[PBEsol] YZnGa5 (space group P4/mmm), Sn substituting for Ga (11-fold site), 1 in 20: substitution energy = 0.34 eV
[r2SCAN+rVV10] A15 Cr₃Rh, Ni(Rh), on 1 of 8 sublattice sites: substitution energy = -0.02 eV
[MACE-MPA-0+D3(BJ) (machine-learned potential)] alpha-As₂Te₃ (space group C2/m, No. 12), Cd(As) (6-fold site), on 1 of 12 sublattice sites (remark: doubtful: it relaxed to a cell whose proportions differ from the given one's by over 8%): substitution energy = -0.31 eV
[PBEsol] α-GeTe, Na(Ge), on 1 of 16 sublattice sites (remark: doubtful): substitution energy = -0.95 eV
[PBEsol] corundum-type Ti₂O₃ (space group R3̄c, No. 167), Pb(Ti), on 1 of 16 sublattice sites: substitution energy = 5.64 eV
[PET-OMat-S (machine-learned potential)] CdGeP₂ chalcopyrite, Te(P), on 1 of 16 sublattice sites: substitution energy = 0.42 eV
[PET-OMat-S (machine-learned potential)] Au₆Zn₈Sn (space group R3̄, No. 148), Co(Zn) (6-fold site), on 1 of 16 sublattice sites: substitution energy = 1.59 eV
[PET-OMAD-S (machine-learned potential)] NbTe₄ (space group C2/c, No. 15), Ge(Nb), on 1 of 6 sublattice sites: substitution energy = 2.39 eV
[PBEsol] AgBSe2 (space group P1), Sb substituting for Se (site 2 of 4), 1 in 16: substitution energy = 2.34 eV
[PBEsol] Ca₂Ir₄ZnSi₃ (space group P4̄m2, No. 115), As(Si) (4-fold site), on 1 of 9 sublattice sites: substitution energy = 0.54 eV
[r2SCAN] In4AlSb5 (space group I-4), Cd substituting for Al, 1 in 4 (remark: doubtful): substitution energy = 0.66 eV
[BEEF-vdW] Zr₂CrZn (space group P4/mmm, No. 123), Ni(Cr), on 1 of 8 sublattice sites (remark: doubtful: it includes the strain energy of another functional's geometry): substitution energy = -0.48 eV